Computed values

tetragonal FeIr₇ [I4/mmm] by PBEsol+DMFT -> largest lasting magnetic moment of any d shell in the paramagnetic regime 1.505 μB, highest instantaneous on-site magnetic moment of the d electrons 2.265 μB
MoSi2-type Au₂Al, molybdenum on the aluminum site (Mo_Al), 1 out of 9 by HSE06 -> mean density of states in a window of roughly ±0.4 eV centred on EF 0.211 states/eV per atom, spin polarization ratio near the Fermi energy 6.54 %, max. atomic spin moment ms 1.468 μB